## tetragonal SnCuP2(110) surface (space group I-42d, No. 122), 3.9 Å slab
PBE results
⟨dNN⟩: 2.288 Å
z_max − z_min of the slab's atomic positions: 2.632 Å
shortest interatomic distance d_min: 2.211 Å

## cubic TiTa3(110) surface (space group Fm-3m, No. 225), 9.3 Å slab
PBE results
⟨dNN⟩: 2.746 Å
z_max − z_min of the slab's atomic positions: 6.949 Å
shortest interatomic distance d_min: 2.715 Å

## trigonal Cd3SSe2(10-10) surface (space group P-3m1, No. 164), 6.8 Å slab
PBEsol results
⟨dNN⟩: 2.532 Å
z_max − z_min of the slab's atomic positions: 5.589 Å
shortest interatomic distance d_min: 2.436 Å

## K5Cl3Br2 (space group Immm), (100) surface, 4.5 Å film
PBEsol results
⟨dNN⟩: 2.978 Å
z_max − z_min of the slab's atomic positions: 2.497 Å
shortest interatomic distance d_min: 2.935 Å

## HfO2 (hafnia), (001) slab, thickness ≈ 10 Å, S substituted for the outermost O
PBEsol results
⟨dNN⟩: 2.114 Å
separation of the outermost nuclei along the surface normal: 10.49 Å
distance from a substituted site to the nearest host atom in the film: 2.398 Å

## orthorhombic Zn2CuNi(110) surface (space group Pmmm, No. 47), 10.4 Å slab
PBEsol results
⟨dNN⟩: 2.489 Å
z_max − z_min of the slab's atomic positions: 8.559 Å
shortest interatomic distance d_min: 2.429 Å

## AlB3N4, sheet
PBE results
⟨dNN⟩: 1.502 Å
separation of the outermost nuclei along the surface normal: 0.000 Å
a-axis length: 5.365 Å
mean separation ⟨d⟩ between boron and its 3 closest neighbors: 1.496 Å
mean separation ⟨d⟩ between aluminum and its 3 closest neighbors: 1.715 Å

## rhombohedral GaInO3(11-20) surface (space group R3c, No. 161), 7.9 Å slab
PBEsol results
⟨dNN⟩: 1.939 Å
z_max − z_min of the slab's atomic positions: 6.949 Å
shortest interatomic distance d_min: 1.855 Å